DFT results

We ran ωB97X-D3(BJ) on the gas-phase protolysis WH2Cp2 + PH3 → WH(PH2)Cp2 + H2 and found that its new W–P bond length in the first product is 2.52 Å, its Mayer bond order of the first product's new tungsten–phosphorus bond is 0.98, its Hirshfeld atomic charge of tungsten in product 1 is 0.21 e, its length of the new H-H bond in the second product is 0.76 Å and its Mayer bond order of the newly formed hydrogen–hydrogen bond in the second product is 1.00.